Calculated properties

At the LAK on r2SCAN geometries level, an In atom (bonded to 5 O; 2.87 Å from the defect) at an O vacancy (charge +2; the missing O was bonded to 2 In and 1 Zn; nearest metals Zn at 2.8 Å, In at 2.9 Å, Zn at 3.2 Å, In at 3.3 Å and Ga at 3.6 Å) in amorphous InGaZnO4 of low density (5.53 g/cm³) (remark: such values missed their lab check, which had only other elements; a learned potential made the glass) shows a quadrupole coupling constant C_Q of ¹¹⁵In of 362 MHz.